DFT results

Formula; System; Functional; Remark; Result
Al(CH3)I2 adsorbate on Al/Cu-terminated η2-CuAl(001) slab (axes b < c < a); -; rev-vdW-DF2; this method missed its lab check; "energy of adsorption (negative = exothermic) -2.28 eV; formation energy referenced to solid Al and gas-phase CH4, HI and H2 -3.58 eV"
Si2H6/Si-terminated Mo3Si(110) with an F precoverage of 14.8 nm⁻²; slab area 1.35 × 10⁻¹⁴ cm² per cell; rev-vdW-DF2; "this method missed its lab check on clean surfaces; the surface itself rearranges; the layer rearranges into a lower form than its reference; it may split as it lands; may include a further rebuilding of the surface"; energy of adsorption (negative = exothermic) -0.30 eV
BF3 on clean GaAs(110); non-dissociative adsorption, θ = 0.74 nm⁻²; r2SCAN+rVV10; this method missed its lab check; adsorption energy, defined as E(adsorbate/surface) − E(surface) − E(free adsorbate) -0.53 eV
pentakis(dimethylamino)tantalum(V) adsorbed on clean aluminum(111); non-dissociative adsorption, θ = 0.91 nm⁻²; r2SCAN+rVV10; this method missed its lab check; adsorption energy, defined as E(adsorbate/surface) − E(surface) − E(free adsorbate) -0.83 eV
Mo(N(CH3)2)4 adsorbed on Si-terminated tetragonal MoSi2(112) precovered with 1.2 N(CH3)2 per nm²; slab area 1.65 × 10⁻¹⁴ cm² per cell; RPBE//rev-vdW-DF2; the same calculation in rev-vdW-DF2 missed its lab check on clean surfaces; energy of adsorption (negative = exothermic) -0.14 eV
SiH2(NEt2)2 adsorbed on bare β-Ga2O3(010); non-dissociative adsorption, θ = 0.49 nm⁻²; ωB97M-V//r2SCAN+rVV10; "not checked against measurements; partly dissociated, with a bond stretched by over 18%; the surface is metastable, as it has a lower form; at best metastable, as a reacted form is lower in r2SCAN+rVV10"; adsorption energy, defined as E(adsorbate/surface) − E(surface) − E(free adsorbate) -3.09 eV
CH4 on InP(100)(2×2) terminated by P dimers carrying one H per dimer; non-dissociative adsorption, θ = 0.72 nm⁻²; rev-vdW-DF2//r2SCAN+rVV10; not checked against measurements; adsorption energy, defined as E(adsorbate/surface) − E(surface) − E(free adsorbate) -0.17 eV
W(NtBu)2(NMe2)2 adsorbed on bare bixbyite Y2O3(111); non-dissociative adsorption, θ = 0.52 nm⁻²; HSE06-D3//r2SCAN+rVV10; not checked against measurements; adsorption energy, defined as E(adsorbate/surface) − E(surface) − E(free adsorbate) -2.96 eV